DFT results

DFT-r2SCAN predicts that SrFeTeO6 in C2 has a bulk modulus of 101 GPa.
r2SCAN+rVV10 gives Ti2C in Fd-3m an energy of formation of -0.76 eV per atom.
DFT-r2SCAN gives MgHf3N4 in Pm-3m a volume of 11.3 Å³ per atom.
an independent-particle absorption spectrum (r2SCAN, shifted to G0W0's gap) predicts that brookite (TiO2) (gap: G0W0, wavelength: 589, thickness: 500) has a calculated height of the onset of absorption above the band gap of 0.40 eV, a refractive index at 589 nm of 2.44 and a birefringence at 589 nm of 0.090. Measurements on it find a refractive index of 2.7 (brookite) and a size of the birefringence of 0.1173 (brookite, at 589 nm, 298 K).
r2SCAN+rVV10 predicts that Na2PtC2 in P-3m1 has a lattice thermal conductivity along a at 300 K by the Boltzmann equation in r2SCAN of 2.33 W/(m K), a lattice thermal conductivity along b at 300 K by the Boltzmann equation in r2SCAN of 2.33 W/(m K), a lattice thermal conductivity along c at 300 K by the Boltzmann equation in r2SCAN of 22.79 W/(m K), a free path beyond which half of the heat is carried at 300 K by the Boltzmann equation in r2SCAN of 39.3 nm, a mean lattice thermal conductivity with one isotope of each element at 300 K by the Boltzmann equation in r2SCAN of 9.20 W/(m K) and a share of the heat-carrying phonons' scattering that is by four-phonon collisions at 300 K by the Boltzmann equation in r2SCAN of 17.5 %.
r2SCAN+rVV10 gives the (111) surface of double perovskite Ca3WO6 a surface energy of 1.38 J/m².
Boltzmann equation in the hybrid HSE06 gives CaCu2O4 in I41/a a share of the lattice thermal conductivity that is tunnelling between modes at 300 K by the Boltzmann equation in HSE06 of 2.40 %, a ratio of the best direction's lattice thermal conductivity to the worst's at 300 K by the Boltzmann equation in HSE06 of 1.46, a lattice thermal conductivity in its worst direction at 300 K by the Boltzmann equation in HSE06 of 12.82 W/(m K), a mean width of the phonons, as a share of their frequency, at 300 K by the Boltzmann equation in HSE06 of 1.03 % and a mean lattice thermal conductivity in HSE06 at 300 K of 14.8 W/(m K).
the Bethe-Salpeter equation (on r2SCAN's bands, from G0W0's gap) predicts that layered LiCoO2 in R-3m has a calculated photon energy of the first bright exciton (counted from G0W0's gap) of 2.49 eV.
r2SCAN+rVV10 predicts that LuGaO3 in P63cm has an energy of formation of -3.05 eV per atom.
DFT-HSE06 predicts that Cu2ZnO4 in I41/amd has a calculated least direct gap of 2.40 eV.
DFT-r2SCAN predicts that the (023) surface of Hf3PtN in Cmcm has a surface energy of 2.23 J/m².
r2SCAN+rVV10 predicts that Mo2SeS3 in P3m1 has a bulk modulus of 56 GPa.
r2SCANh gives scheelite-type BaWO4 in I41/a an energy of formation of -2.86 eV per atom. In the lab, it shows a formation enthalpy of -407 kcal/mol (298 K).
Boltzmann equation in PBEsol predicts that In7Te10 in R32 (temperature: 300) has a mean lattice thermal conductivity at 300 K by the Boltzmann equation in PBEsol of 0.26 W/(m K), a lattice thermal conductivity in its worst direction at 300 K by the Boltzmann equation in PBEsol of 0.21 W/(m K), a ratio of the best direction's lattice thermal conductivity to the worst's at 300 K by the Boltzmann equation in PBEsol of 1.69, a mean width of the phonons, as a share of their frequency, at 300 K by the Boltzmann equation in PBEsol of 4.40 % and a share of the lattice thermal conductivity that is tunnelling between modes at 300 K by the Boltzmann equation in PBEsol of 36.94 %.
DFT-r2SCAN gives FeCo3Ni3 in P63/m a bulk modulus of 217 GPa.
DFT-r2SCAN gives V6RhCu in Pm-3 a shear modulus of 97 GPa and a Young's modulus of 254 GPa.